crystal, space group, case, theory, result
InPd2 (110) surface, C2/m, 7.4 Å thick layer, HSE06, calculated band gap 0.0 eV
PbCs2F2Cl2 (100) surface, I4/mmm, 7.3 Å thick layer, N12-SX, ionization energy 5.7 eV
YLa4Ca (110) surface, P4/mmm, 10.4 Å thick layer, HSEsol, work function 2.8 eV
Zn2Pb3S5 (010) surface, C2/m, 6.1 Å thick layer, vdW-DF2, electron affinity 4.6 eV